DFT results

Task: estimate the PBEsol ΔSCF on r²SCAN+rVV10 geometries result for an O atom (in a molecule with no bond to the surface; bonded to H and C; donating an H bond to O) of intact adsorbed acetic acid on α-cristobalite SiO2(101) with 4.9 single silanols per nm² (coverage 0.61 per nm²) (remark: its lab check passed, but had no case like this).
Answer: core-level O 1s binding energy (from the vacuum level of the adsorbate-free surface, calibrated to one measured line) 539.64 eV and core-level O 1s binding-energy shift (relative to the substrate's own line) 1.70 eV

Task: estimate the DFT-r2SCAN result for an O atom (bonded to 2 In, 1 Ga and 1 Zn; 2.58 Å from the defect) at an O vacancy (charge 0; the missing O was bonded to 1 In, 2 Ga and 1 Zn; nearest metals In at 1.6 Å, Zn at 2.0 Å, Ga at 2.3 Å, Ga at 2.5 Å and Ga at 2.8 Å) in amorphous InGaZnO4 (a-InGaZnO4) (remark: not checked against measurements; a learned potential made the glass; with the core hole its sign may differ).
Answer: initial-state O 1s binding-energy shift (relative to its element's mean in the defect-free film) 0.15 eV and initial-state O 1s binding-energy shift (relative to the same atom without the defect) 0.35 eV

Q: What does r²SCAN-D4//ωB97X-D3(BJ) give for the gas-phase dissociation SeEtCl → SeCl + C2H5 (remark: not checked against measurements)?
A: The bond dissociation energy at 0 K is 2.38 eV.

Task: estimate the r²SCAN+rVV10 result for tetragonal (P42/nmc) ZrO2 with Gd on 6.25% of the cation sites, Sc on 6.25% of the cation sites and compensating vacancies on 3.12% of the O sites (stress-free, one quasi-random Zr28Gd2Sc2O62 cell).
Answer: mean Bader charge of Gd 2.22 e, mean Bader charge of Zr 2.69 e, mean Bader charge of Sc 2.13 e and mean Bader charge of O -1.36 e